Relaxed structures from a DFT study of Mg on Si's site at the C core of the 30° Shockley partial in SiC (F-43m)

They can include metastable forms and reference structures, such as a clean host or a free molecule. Learned potentials proposed many of the starting structures, and made any amorphous part.

The defect in the dipole's cell (C288MgSi287, charge -2), relaxed in r2SCAN:
576
Lattice="16.4965 -15.1155 0.7512 15.6266 15.1155 -0.6638 0 0 12.3218" pbc="T T T"
C 9.606 7.237 -0.282
C 13.217 4.705 -0.152
Si 20.338 5.346 -0.165
C 20.32 7.222 -0.168
Si 11.402 7.852 -0.196
Si 22.091 7.86 -0.222
C 11.423 9.751 -0.171
C 18.571 4.712 -0.125
Si 14.995 5.33 -0.127
C 14.984 7.221 -0.135
Si 16.764 7.848 -0.127
C 16.77 9.735 -0.099
Si 13.219 10.37 -0.107
Si 18.549 10.363 -0.116
C 18.567 12.246 -0.058
Si 11.624 0.267 0.033
C 13.267 12.262 -0.034
Si 15.068 12.897 -0.012
Si 20.632 -2.186 0.174
C 10.018 -0.458 0.233
C 22.519 -5.326 0.312
C 24.322 -2.756 0.331
Si 9.999 -2.257 0.257
Si 8.254 -4.814 0.383
Si 24.315 -4.679 0.382
C 8.276 -3.01 0.402
C 6.46 -5.399 0.463
Si 4.713 -2.224 0.557
Si 26.149 -2.173 0.653
C 4.688 -0.33 0.71
Si 3.025 0.324 0.77
C 31.678 -0.322 0.851
Si 29.928 0.316 0.901
C 3.223 2.216 0.921
C 26.303 -0.285 0.956
Si 5.059 2.816 0.973
Si 26.523 2.894 1.139
C 5.093 4.717 1.056
C 26.545 4.763 1.172
Si 6.902 5.324 1.177
Si 8.706 7.873 1.232
C 8.771 2.13 1.276
C 24.751 2.348 1.258
C 10.517 4.695 1.313
Si 22.994 5.388 1.29
C 22.983 7.25 1.301
C 7.329 -0.524 1.354
Si 10.546 2.787 1.351
Si 21.27 2.846 1.4
C 15.901 4.708 1.422
C 21.235 4.727 1.366
Si 12.303 5.323 1.369
Si 17.673 5.337 1.414
C 12.301 7.222 1.358
C 17.656 7.221 1.408
Si 14.088 7.847 1.402
Si 19.431 7.849 1.383
C 14.104 9.739 1.433
C 19.427 9.726 1.407
C 23.088 -0.307 1.489
Si 8.993 0.229 1.547
Si 19.599 0.321 1.546
C 14.177 2.192 1.459
C 19.516 2.205 1.462
Si 15.942 2.821 1.465
Si 15.891 10.367 1.451
C 15.929 12.258 1.517
Si 17.719 12.895 1.507
C 12.549 -0.33 1.617
C 17.848 -0.318 1.577
Si 14.28 0.304 1.577
Si 24.728 0.53 1.592
C 14.399 -12.904 1.696
Si 16.184 -12.273 1.675
C 16.231 -10.383 1.732
Si 18.019 -9.755 1.741
Si 16.219 -4.719 1.735
C 16.176 -2.836 1.683
Si 12.606 -2.213 1.706
Si 17.941 -2.202 1.678
Si 12.692 -9.738 1.781
C 12.693 -7.862 1.799
C 18.032 -7.864 1.762
Si 14.466 -7.232 1.765
Si 19.821 -7.238 1.795
C 14.449 -5.351 1.751
C 19.812 -5.345 1.776
Si 10.895 -4.748 1.829
Si 21.597 -4.709 1.824
C 10.869 -2.894 1.803
C 21.557 -2.819 1.759
Si 23.334 -2.156 1.782
C 23.41 -7.874 1.914
Si 9.137 -7.251 1.904
C 9.128 -5.394 1.923
Si 7.359 -2.313 1.883
C 25.219 -5.326 1.959
Si 5.575 -4.764 2.017
Si 27.025 -4.727 2.109
C 5.582 -2.9 2.053
C 27.065 -2.832 2.188
Si 5.778 0.26 2.156
Si 28.884 -2.217 2.265
C 2.166 -0.326 2.301
Si 0.431 0.315 2.34
C 29.028 -0.323 2.42
Si 27.296 0.323 2.507
C 5.975 2.151 2.509
C 27.377 2.224 2.648
Si 7.815 2.728 2.748
Si 25.662 5.384 2.736
Si 23.89 2.948 2.827
C 7.808 4.662 2.75
C 23.877 4.798 2.818
Si 9.602 5.311 2.824
C 9.605 7.228 2.799
C 11.476 2.176 2.946
C 22.164 2.225 2.94
C 13.216 4.703 2.929
Si 20.341 5.35 2.914
C 14.985 7.221 2.946
C 20.323 7.228 2.911
Si 11.4 7.849 2.885
Si 22.095 7.868 2.857
C 11.419 9.75 2.911
Si 22.224 0.334 3.039
C 16.857 2.197 3.017
Si 13.255 2.809 2.976
Si 18.616 2.831 2.996
C 18.574 4.715 2.954
Si 14.996 5.33 2.953
Si 16.766 7.85 2.953
C 16.775 9.738 2.98
Si 13.215 10.369 2.975
Si 18.558 10.367 2.964
C 18.595 12.257 3.019
C 15.205 -0.323 3.122
C 20.489 -0.308 3.114
Si 11.577 0.287 3.113
Si 16.948 0.311 3.104
C 13.257 12.262 3.05
Si 15.056 12.896 3.071
C 17.051 -12.903 3.207
Si 18.852 -12.274 3.217
C 13.521 -2.848 3.244
C 18.857 -2.831 3.243
Si 15.274 -2.207 3.212
C 9.787 -0.353 3.22
Si 13.529 -12.267 3.255
C 13.568 -10.38 3.305
C 18.901 -10.381 3.285
Si 15.347 -9.75 3.282
Si 20.702 -9.763 3.335
C 15.356 -7.864 3.301
Si 17.136 -7.235 3.299
C 17.123 -5.348 3.284
Si 13.555 -4.726 3.294
Si 18.902 -4.718 3.299
Si 9.95 -2.226 3.318
Si 20.628 -2.191 3.259
C 10.035 -7.873 3.417
C 20.719 -7.862 3.351
Si 11.807 -7.242 3.356
Si 22.515 -7.235 3.424
C 11.795 -5.376 3.35
C 22.52 -5.323 3.393
C 24.33 -2.746 3.407
C 6.456 -5.378 3.543
Si 8.224 -4.74 3.467
Si 24.317 -4.676 3.461
C 8.186 -2.84 3.481
Si 4.766 -2.243 3.637
Si 26.179 -2.185 3.731
C 4.92 -0.35 3.748
Si 3.136 0.303 3.825
C 31.645 -0.324 3.942
C 26.419 -0.317 4.049
Si 29.903 0.317 3.995
Si 24.774 0.528 3.957
C 3.252 2.2 3.992
Si 5.073 2.808 4.048
C 5.1 4.712 4.127
Si 26.537 2.901 4.225
C 24.781 2.341 4.344
C 26.552 4.767 4.255
Si 6.907 5.314 4.252
Si 8.706 7.871 4.311
C 8.745 2.125 4.391
C 10.514 4.691 4.397
C 21.234 4.73 4.446
Si 22.993 5.393 4.376
C 12.301 7.221 4.439
C 22.984 7.255 4.381
C 14.184 2.192 4.538
C 19.514 2.207 4.542
Si 10.547 2.785 4.451
Si 15.949 2.822 4.544
Si 21.267 2.849 4.483
C 15.903 4.709 4.501
Si 12.305 5.323 4.452
Si 17.675 5.338 4.494
C 17.657 7.222 4.489
Si 14.089 7.847 4.483
Si 19.432 7.85 4.464
C 14.105 9.739 4.511
C 19.429 9.728 4.49
Si 15.893 10.368 4.53
C 23.197 -0.27 4.595
Si 14.286 0.304 4.632
Si 19.592 0.322 4.636
C 15.934 12.258 4.59
Si 17.724 12.896 4.58
C 12.542 -0.334 4.651
C 17.847 -0.317 4.661
C 14.39 -12.903 4.778
Si 16.177 -12.271 4.757
C 16.227 -10.381 4.814
Si 18.015 -9.751 4.823
C 18.031 -7.859 4.844
Si 14.468 -7.233 4.848
C 14.453 -5.353 4.835
Si 16.222 -4.72 4.817
C 10.865 -2.869 4.84
C 16.179 -2.837 4.766
C 21.573 -2.804 4.839
Si 12.613 -2.216 4.769
Si 17.942 -2.202 4.761
Si 8.935 0.252 4.803
Si 12.696 -9.739 4.865
C 12.697 -7.865 4.884
Si 19.82 -7.233 4.876
C 19.815 -5.338 4.856
Si 10.896 -4.742 4.888
Si 21.602 -4.699 4.903
Si 23.362 -2.138 4.869
C 23.413 -7.882 4.987
Si 9.139 -7.25 4.966
C 9.131 -5.39 4.968
C 25.217 -5.327 5.039
Si 5.577 -4.766 5.109
Si 7.344 -2.298 5.119
Si 27.023 -4.729 5.195
C 5.578 -2.902 5.163
C 27.059 -2.834 5.282
C 2.194 -0.323 5.34
Si 28.876 -2.211 5.355
Si 0.447 0.315 5.394
Si 5.719 0.29 5.384
C 29.002 -0.317 5.525
Si 27.249 0.336 5.608
C 5.952 2.18 5.603
C 7.34 -0.489 5.682
C 27.376 2.229 5.735
C 7.803 4.679 5.83
Si 25.657 5.389 5.817
Si 7.805 2.755 5.858
Si 23.896 2.908 5.896
C 23.881 4.778 5.893
Si 9.602 5.319 5.91
C 9.606 7.233 5.878
Si 22.095 7.864 5.939
C 11.502 2.185 6.024
C 22.161 2.227 6.016
C 13.223 4.71 6.009
C 18.573 4.715 6.035
Si 15.001 5.335 6.034
Si 20.341 5.349 5.995
C 14.987 7.224 6.026
C 20.323 7.227 5.992
Si 11.403 7.851 5.966
Si 16.767 7.851 6.034
C 11.423 9.749 5.99
Si 18.553 10.365 6.046
Si 22.258 0.346 6.102
C 16.857 2.198 6.099
Si 13.269 2.82 6.057
Si 18.616 2.832 6.077
C 16.773 9.737 6.061
Si 13.22 10.369 6.054
C 18.571 12.249 6.1
C 13.268 12.261 6.127
Si 15.069 12.897 6.15
C 9.978 -0.362 6.231
C 15.192 -0.321 6.196
C 20.505 -0.301 6.179
Si 11.673 0.293 6.183
Si 16.941 0.311 6.182
C 17.058 -12.904 6.28
Si 13.527 -12.268 6.341
Si 18.859 -12.276 6.291
C 13.512 -2.843 6.32
C 18.86 -2.828 6.323
Si 15.269 -2.205 6.29
Si 20.632 -2.185 6.336
C 13.568 -10.38 6.389
C 18.904 -10.382 6.358
Si 15.347 -9.75 6.365
Si 20.704 -9.765 6.41
C 15.358 -7.864 6.384
C 20.72 -7.863 6.427
Si 11.802 -7.236 6.433
Si 17.137 -7.234 6.381
C 11.786 -5.366 6.423
C 17.125 -5.347 6.366
Si 13.551 -4.723 6.373
Si 18.903 -4.716 6.38
Si 10 -2.248 6.393
C 10.026 -7.857 6.498
Si 22.514 -7.233 6.498
C 22.517 -5.324 6.469
Si 8.259 -4.808 6.541
Si 24.314 -4.678 6.542
C 8.279 -2.991 6.54
C 24.321 -2.756 6.491
C 6.466 -5.391 6.622
Si 4.715 -2.229 6.724
Si 26.149 -2.173 6.814
C 4.739 -0.334 6.842
Si 3.054 0.32 6.92
C 31.68 -0.322 7.015
C 26.302 -0.285 7.118
Si 29.929 0.316 7.064
C 3.233 2.214 7.077
Si 5.062 2.824 7.137
C 5.095 4.723 7.209
Si 26.523 2.895 7.301
C 26.546 4.764 7.334
Si 6.902 5.34 7.329
C 7.381 -0.491 7.422
C 8.783 2.156 7.445
C 24.751 2.348 7.419
Si 8.706 7.878 7.391
Si 10.562 2.806 7.528
C 10.525 4.708 7.474
C 21.236 4.73 7.527
Si 12.311 5.332 7.534
Si 22.995 5.391 7.451
C 12.305 7.228 7.52
C 22.985 7.256 7.461
Si 19.435 7.854 7.544
C 14.186 2.197 7.621
C 19.517 2.207 7.623
Si 15.949 2.825 7.627
Si 21.271 2.848 7.561
C 15.906 4.713 7.582
Si 17.677 5.341 7.576
C 17.66 7.225 7.569
Si 14.092 7.851 7.564
C 14.107 9.743 7.594
C 19.434 9.733 7.567
Si 15.894 10.37 7.613
C 12.563 -0.325 7.746
C 17.849 -0.316 7.739
C 23.088 -0.306 7.65
Si 9.04 0.26 7.716
Si 14.291 0.308 7.724
Si 19.6 0.322 7.708
C 15.935 12.26 7.676
Si 17.726 12.896 7.669
Si 16.185 -12.273 7.837
C 16.177 -2.834 7.845
Si 17.942 -2.201 7.84
Si 24.727 0.53 7.754
C 14.4 -12.904 7.858
C 16.231 -10.383 7.894
Si 18.019 -9.755 7.904
Si 12.692 -9.738 7.944
C 18.032 -7.863 7.924
Si 14.466 -7.231 7.927
C 14.45 -5.35 7.913
C 19.812 -5.344 7.937
Si 16.22 -4.718 7.897
C 10.872 -2.879 7.931
C 21.557 -2.818 7.92
Si 12.613 -2.209 7.858
Si 23.334 -2.156 7.943
C 12.694 -7.861 7.962
Si 19.821 -7.237 7.957
Si 10.896 -4.737 7.976
Si 21.597 -4.708 7.984
Si 7.373 -2.286 8.025
C 23.409 -7.864 8.06
Si 9.137 -7.24 8.066
C 9.128 -5.377 8.083
C 25.22 -5.322 8.118
Si 5.584 -4.756 8.18
C 5.596 -2.889 8.21
Si 27.026 -4.725 8.27
C 27.066 -2.831 8.349
Si 5.819 0.285 8.294
Si 28.884 -2.216 8.426
C 2.193 -0.325 8.453
Si 0.447 0.315 8.497
C 29.028 -0.322 8.581
Si 27.297 0.324 8.668
C 5.987 2.171 8.659
C 27.377 2.224 8.81
Si 7.833 2.791 8.921
C 7.798 4.716 8.88
Si 25.661 5.389 8.897
Si 23.89 2.95 8.988
C 23.877 4.8 8.979
Si 9.602 5.329 8.987
C 9.609 7.243 8.957
Si 11.404 7.857 9.047
Si 22.099 7.875 9.018
C 11.486 2.19 9.101
C 22.164 2.226 9.102
Si 13.255 2.816 9.139
C 13.222 4.711 9.09
C 18.575 4.716 9.115
Si 14.999 5.335 9.115
Si 20.342 5.352 9.075
C 14.989 7.225 9.107
C 20.326 7.231 9.073
Si 16.769 7.852 9.114
C 16.779 9.741 9.141
C 11.422 9.756 9.071
Si 13.218 10.372 9.136
Si 18.562 10.37 9.127
C 9.905 -0.378 9.204
Si 22.223 0.335 9.201
C 16.857 2.198 9.18
Si 18.616 2.832 9.158
C 13.26 12.265 9.21
C 18.602 12.26 9.179
Si 15.06 12.898 9.231
C 15.195 -0.32 9.281
C 20.487 -0.307 9.276
Si 11.587 0.29 9.251
Si 16.942 0.312 9.265
C 17.057 -12.904 9.366
Si 13.529 -12.266 9.417
Si 18.859 -12.277 9.378
C 18.905 -10.382 9.444
Si 15.348 -9.749 9.444
C 17.122 -5.347 9.446
C 13.516 -2.843 9.402
C 18.856 -2.831 9.406
Si 15.269 -2.204 9.372
Si 20.628 -2.192 9.421
C 13.568 -10.378 9.467
Si 20.706 -9.763 9.495
C 15.356 -7.863 9.463
C 20.721 -7.861 9.51
Si 11.804 -7.234 9.514
Si 17.137 -7.234 9.461
C 11.79 -5.364 9.505
Si 13.552 -4.72 9.454
Si 18.902 -4.718 9.461
Si 9.961 -2.181 9.461
C 10.033 -7.866 9.577
Si 22.517 -7.233 9.582
C 22.521 -5.321 9.552
Si 8.223 -4.707 9.632
Si 24.318 -4.674 9.622
C 8.185 -2.789 9.643
C 24.331 -2.745 9.568
C 6.461 -5.372 9.703
Si 4.781 -2.243 9.802
Si 26.179 -2.184 9.891
C 4.962 -0.349 9.902
Si 3.162 0.302 9.986
C 31.653 -0.322 10.098
Si 24.774 0.528 10.118
C 26.419 -0.316 10.21
Si 29.907 0.317 10.153
C 3.257 2.2 10.151
Si 5.079 2.806 10.209
C 5.104 4.713 10.285
Si 26.537 2.903 10.385
C 26.551 4.769 10.415
Si 6.91 5.326 10.409
C 8.715 2.316 10.475
C 24.781 2.342 10.504
Si 22.992 5.394 10.537
C 22.983 7.256 10.541
Si 8.708 7.877 10.472
Si 10.503 2.799 10.588
Si 21.266 2.849 10.645
C 10.528 4.717 10.554
C 21.234 4.73 10.607
Si 12.305 5.333 10.612
C 12.307 7.231 10.599
C 17.655 7.219 10.65
Si 19.429 7.847 10.626
Si 14.091 7.851 10.643
C 14.179 2.192 10.699
C 19.512 2.206 10.704
Si 15.943 2.821 10.706
C 15.902 4.708 10.663
Si 17.673 5.337 10.656
C 14.108 9.743 10.672
C 19.424 9.72 10.652
Si 15.895 10.37 10.691
Si 17.728 12.897 10.741
C 12.53 -0.332 10.815
C 17.84 -0.318 10.824
C 23.197 -0.27 10.756
Si 14.269 0.304 10.798
Si 19.587 0.321 10.798
C 15.936 12.26 10.751
C 14.393 -12.903 10.938
Si 16.18 -12.271 10.917
C 16.174 -2.835 10.928
Si 12.599 -2.209 10.93
Si 17.938 -2.202 10.922
Mg 8.863 0.249 10.921
C 16.229 -10.381 10.974
Si 18.019 -9.752 10.983
Si 12.695 -9.734 11.025
C 12.695 -7.859 11.043
C 18.033 -7.86 11.004
Si 14.466 -7.23 11.009
Si 19.823 -7.234 11.038
C 14.449 -5.349 10.996
C 19.816 -5.339 11.018
Si 10.889 -4.727 11.046
Si 16.219 -4.718 10.978
C 10.858 -2.863 10.996
C 21.574 -2.805 11
Si 23.363 -2.138 11.031
C 23.413 -7.872 11.148
Si 9.136 -7.242 11.125
C 9.127 -5.382 11.127
Si 21.604 -4.701 11.065
C 25.218 -5.323 11.2
Si 5.571 -4.771 11.27
C 5.567 -2.924 11.319
Si 7.325 -2.267 11.334
Si 27.024 -4.726 11.356
C 27.061 -2.832 11.443
Si 28.878 -2.21 11.515
C 2.196 -0.322 11.495
Si 0.45 0.315 11.551
Si 5.715 0.28 11.589
C 29.004 -0.316 11.683
Si 27.25 0.336 11.767
C 5.939 2.183 11.766
C 27.377 2.229 11.895
C 7.205 -0.572 12.042
Si 7.802 2.761 11.968
C 7.794 4.698 12.002
Si 25.657 5.389 11.976
Si 23.895 2.908 12.056
C 23.88 4.778 12.054
Si 9.598 5.32 12.064
C 11.476 2.172 12.175
C 22.16 2.227 12.177
Si 13.245 2.809 12.212
Si 18.613 2.83 12.239
C 20.504 -0.302 12.339
Si 16.931 0.309 12.346
Si 22.257 0.345 12.263
C 16.852 2.196 12.26
C 17.059 -12.904 12.44
C 15.178 -0.321 12.364
Si 13.528 -12.267 12.5
Si 18.861 -12.276 12.451
C 13.568 -10.379 12.548
C 18.906 -10.383 12.518
Si 15.348 -9.75 12.524
C 15.357 -7.863 12.543
Si 17.137 -7.234 12.541
C 17.124 -5.347 12.526
Si 13.545 -4.719 12.535
Si 18.903 -4.717 12.54
C 13.503 -2.84 12.485
C 18.859 -2.829 12.483
Si 15.26 -2.205 12.453
Si 20.709 -9.769 12.571
C 20.722 -7.866 12.59
Si 11.799 -7.231 12.594
C 11.78 -5.358 12.586
C 10.024 -7.856 12.656
Si 22.517 -7.238 12.664
